(10-10) Sn3CdSe4 surface (#166), 6.0-Å-thick slab
functional: HSE06
CBM depth below vacuum: 4.6 eV